DFT results

r2SCAN+rVV10 run on cubic TmTl(100) grown on orthorhombic CoGe2(110) finished: work of separation per unit area = 3.44 J m⁻², d_min (film–substrate) = 2.53 Å, ΔΦ (film relative to the substrate) = -1.23 eV
r2SCAN+rVV10 run on cubic SrTl(100) grown on cubic HfC(100) finished: work of separation per unit area = 1.46 J m⁻², d_min (film–substrate) = 2.35 Å, ΔΦ (film relative to the substrate) = -0.303 eV
r2SCAN+rVV10 run on hexagonal Zr(10-10) grown on orthorhombic Cu3Ge(001) finished: work of separation per unit area = 3.34 J m⁻², d_min (film–substrate) = 2.64 Å, ΔΦ (film relative to the substrate) = -0.861 eV
r2SCAN+rVV10 run on hexagonal Ti(10-10) grown on monoclinic CaGa4O7(100) (remark: this method failed a lab check: work of separation) finished: work of separation per unit area = 5.11 J m⁻²
r2SCAN+rVV10 run on hexagonal Cr2AlC(0001) grown on cubic TiN(100), lattice match 2 finished: work of separation per unit area = 2.93 J m⁻², d_min (film–substrate) = 1.99 Å, ΔΦ (film relative to the substrate) = 1.85 eV
r2SCAN+rVV10 run on Fd-3m La2Hf2O7(110) on I-42d CuGaSe2(110) finished: work of separation per unit area = 0.731 J m⁻², d_min (film–substrate) = 1.85 Å, interface dipole barrier = -1.46 eV
r2SCAN+rVV10 run on trigonal MgCl2(0001) grown on cubic Na2Se(111) finished: work of separation per unit area = 0.159 J m⁻², d_min (film–substrate) = 2.98 Å, interface dipole barrier = -0.198 eV
r2SCAN+rVV10 run on Pm-3m RuAl(100) on P4/mmm BaNb4O6(001) finished: work of separation per unit area = 3.65 J m⁻², d_min (film–substrate) = 2.14 Å, ΔΦ (film relative to the substrate) = 1.48 eV
r2SCAN+rVV10 run on monoclinic AlGa3N4(010) [wurtzite (11-20)] grown on rhombohedral SnSb2Te4(0001) finished: work of separation per unit area = 0.472 J m⁻², d_min (film–substrate) = 2.84 Å, interface dipole barrier = 0.624 eV
r2SCAN+rVV10 run on orthorhombic CaH2(011) grown on tetragonal ZnSnP2(110) finished: work of separation per unit area = 1.20 J m⁻², d_min (film–substrate) = 1.44 Å, interface dipole barrier = -1.49 eV
r2SCAN+rVV10 run on cubic Ir(111) grown on cubic CdS(111)A (remark: this method failed a lab check: work of separation) finished: work of separation per unit area = 2.04 J m⁻²
r2SCAN+rVV10 run on cubic Tm2O3(110) grown on tetragonal CaGeN2(100) finished: work of separation per unit area = 1.95 J m⁻², d_min (film–substrate) = 2.16 Å, interface dipole barrier = -0.0769 eV